r2SCAN with half a core hole run on amorphous indium-gallium oxide (1:2 In:Ga), O atom (neighbours Ga at 1.81 Å (which has 4 O), Ga at 1.89 Å (6 O), In at 2.03 Å (5 O); 2.52 Å from the defect) at an O vacancy (charge 0; the missing O was bonded to 2 In and 2 Ga; nearest metals Ga at 1.8 Å, In at 1.8 Å, Ga at 2.2 Å, In at 2.8 Å and Ga at 3.5 Å), 1 eV broadening, energies calibrated against the measured ZnO peak (remark: not checked against measurements; a learned potential made the glass; includes a lasting rearrangement of the glass) finished: maximum cross-section σ_max of the 1st of 2 O K-edge absorption peaks = 0.73 Mb, maximum cross-section σ_max of O K-edge absorption peak 2 of 2 = 1.11 Mb
binary-encounter-Bethe (BEB) theory on G0W0 levels//ωB97X-D3(BJ) run on gaseous Te(iPr)Cl, name: chloro(isopropyl)tellurium (remark: not checked against measurements) finished: electron energy at which the ionization cross section peaks = 64 eV
DD-r2SCAN run on HfZrO4 [Pc], carbon incorporated on the oxygen sublattice, 2Hf+2Zr-coordinated O site (mean 2.19 Å), net spin polarization 0 μB in the +2 charge state and 1 μB in the +1 charge state, +2 state taken in its metastable configuration (remark: one charge is never the lowest (negative U); the host also self-traps holes; such values missed their lab check) finished: emission linewidth at 0 K for hole capture by the +1 charge state = 0.55 eV
LAK on r2SCAN geometries run on amorphous In2O3 (a-In2O3), O atom (bonded to 4 In; 2.88 Å from the defect) at an O vacancy (charge 0; the missing O was bonded to 4 In; nearest metals In at 1.7 Å, In at 2.2 Å, In at 2.3 Å, In at 2.6 Å and In at 3.8 Å) (remark: such values missed their lab check; a learned potential made the glass; it may ionize in a larger cell; includes a lasting rearrangement of the glass) finished: C_Q (e²qQ/h) of ¹⁷O = 1.90 MHz